Calculations on ordered Cd0.6Zn0.4S0.4Se0.6 in R3m, #160 with r2SCAN yield a lattice constant a of 4.113 Å and a c lattice constant of 51.06 Å.

Calculations on the Pt2Co5 (001) surface in C2/m, #12 (17.1 Å thick film) with MACE-MPA-0 (machine-learned potential) yield a surface formation energy of 2.2 J m⁻².

With PBEsol, we obtain for Sc3YC2S2 in P3m1, #156 a density of electronic states g(E) within roughly 0.4 eV on either side of the Fermi level of 0.112 states/eV per atom, an arithmetic mean of the Voigt and Reuss shear moduli of 89.58 GPa, an isotropic Young's modulus in the Voigt–Reuss–Hill (VRH) scheme of 217.8 GPa, a C11 of 239.8 GPa, a C12 of 72.27 GPa and a C13 of 64.36 GPa.

With HSE12s, we obtain for the (100) surface of Nb3Al2 in P4/mbm (10.4 Å film) a work function Φ of 4.2 eV.